First-principles data

Crystal & Space group & System & Functional & Remark & Result \\
\hline
Fe1 Si1 Y1 & P4/nmm, tetragonal & - & DFT-PBE & doubtful: it includes the strain energy of another functional's geometry & ΔE$_f$ -0.62 eV atom⁻¹ \\
As1 Ba1 Ce1 Na1 O6 & F-43m, cubic & - & DFT (LDA) & doubtful: it includes the strain energy of another functional's geometry & ΔE$_f$ -2.69 eV atom⁻¹ \\
KScHf2O6 & Amm2 & - & DFT-PBEsol & - & hole effective mass (harmonic mean over directions) 1.793 m₀ \\
Ba2 In1 Nb1 O6 & P4/mmm, tetragonal & at 12 GPa & DFT-PBE & - & V/N 13.7 Å³/atom \\